bulk diffusion of Bi in fcc Rh; RPBE (remark: the same calculation in r2SCAN missed its lab check); Bi_Rh–V_Rh pair migration barrier 1.82 eV